| crystal | symmetry | case | theory | remark | result |
|---|---|---|---|---|---|
| ScAl7N8 | Cm, no. 8 | boron substituting for nitrogen (B_N), an ordered alloy, on the 2a site with 4 Al neighbours at a mean 1.94 Å | DD-RSH-CAM | an unsure finite-size correction; a charge may not be stable | transition level above valence band (+6/+5) 1.43 eV; transition level below conduction band (+6/+5) 4.58 eV |
| zircon-type HfSiO4 | - | phosphorus substituting for silicon next to the hydrogen interstitial (P_Si–H_i), charge -1, spin 1/2, about C1 symmetry, nucleus: Hf with 8 O at 2.09 to 2.33 Å, 3.76 Å from the atom with the most spin | hybrid DFT (HSE06) | this charge is never the stable one; the isotropic part lacks core polarization | principal ¹⁷⁷Hf hyperfine value (smallest in size) 11.8 MHz; principal ¹⁷⁷Hf hyperfine value (middle in size) 12.2 MHz; principal ¹⁷⁷Hf hyperfine value (largest in size) 16.5 MHz |
| luzonite Ga3AlAs4 | P-43m, no. 215 | magnesium substituting for gallium (Mg_Ga), an ordered alloy | hybrid DFT (HSE06) | not checked against measurements | highest stable charge 0.00 e; lowest stable charge -1 e |
| reaction Rh(EtCp)(cod)* → Rh(cod)* + (EtCp)* on Rh(111) precovered with 7.6 O per nm² | - | 1.57 nm² cell, cod: 1,5-cyclooctadiene | harmonic transition-state theory on rev-vdW-DF2 | this method missed its lab check on clean surfaces' barriers; includes a transfer of charge that depends on the cell, and is probably overstated; the layer has a lower arrangement that the search missed; the layer rearranges into a higher form than its reference, and a lower one may exist; the search may have missed a lower arrangement of the layer; the saddle is mainly another motion than the bond's breaking; may be too fast, as any rise to the separated fragments isn't counted | log10 of the forward rate constant in s⁻¹ (200 °C) -0.9; log10 of the forward rate constant in s⁻¹ (300 °C) 1.4; log10 of the forward rate constant in s⁻¹ (400 °C) 2.9 |
| Ru60Ta15N25 with an amorphous structure | - | melt-quenched | DFT (PBEsol) | its elements have begun to separate, so it may depend on the cell's size; a learned potential made the glass | shortest distance from Ta to the nearest Ta 2.94 Å; shortest distance from Ta to the nearest N 1.94 Å; shortest distance from Ta to the nearest Ru 2.51 Å; shortest distance from N to the nearest N 2.43 Å; shortest distance from N to the nearest Ru 1.90 Å; shortest distance from Ru to the nearest Ru 2.38 Å |
| gallium zinc oxide (amorphous, 1 Ga per 5 Zn) | - | Zn atom (bonded to 4 O; 2.92 Å from the defect) at an O vacancy (charge 0; the missing O was bonded to 4 Zn; nearest metals Zn at 1.5 Å, Zn at 1.7 Å, Zn at 2.4 Å, Zn at 2.9 Å and Zn at 3.0 Å) | DFT (r2SCAN) | not checked against measurements; a learned potential made the glass; includes a lasting rearrangement of the glass; with the core hole its sign may differ | initial-state Zn 1s binding-energy shift (relative to its element's mean in the defect-free film) 0.54 eV; initial-state Zn 1s binding-energy shift (relative to the same atom without the defect) 0.85 eV |
| quartz (SiO2) | P3221, no. 154 | boron interstitial (B_i), net spin 1 μB at charge +2 and 0 μB at charge +1, in a metastable form at charge +1 | hybrid DFT (HSE06) | one charge is never the lowest (negative U) | transition level above valence band (+2/+1) 3.65 eV; transition level below conduction band (+2/+1) 4.17 eV |
| InGaZnO4 | P2/m | Si on Ga's site next to interstitial F, with its cations ordered, net spin 1 μB at charge +1 and 0 μB at charge 0, in a metastable form at charge 0 | r2SCAN + one-dimensional multiphonon theory with HSE06 coupling | the same atoms are lower as another defect; one vibration describes it poorly; one charge would lose its carrier to a band; from an extrapolated curve; such values missed their lab check badly, and real capture can be far faster | direct multiphonon capture cross-section at 300 K (hole capture at charge 0) 1.8e-19 cm² |